TiMo₃N₄ (space group P2/m), +3% biaxial strain in the (001) plane
functional: DFT-PBEsol
electronic density of states near the Fermi level (within about 0.2 eV): 0.468 states/eV per atom
strain energy: 35.06 meV/atom
average of the two in-plane principal stresses (tension taken as positive): 18.41 GPa

LaLuAl2O6 (space group P4/mmm), at 12 GPa
functional: SCAN0
theoretical Eg: 5.83 eV